Computed values

Mg₅ZnGaAl₃O₁₂ in No. 8; PBE; energy of mixing from Zn6GaAl3O12 and Mg6GaAl3O12 in the Cm structure -0.467 meV/atom
Mg₃Zn₃GaAl₃O₁₂ in No. 8; r²SCAN+D3(BJ)-ATM (remark: doubtful: it includes the strain energy of another functional's geometry); energy of mixing from Zn6GaAl3O12 and Mg6GaAl3O12 in the Cm structure -3.467 meV/atom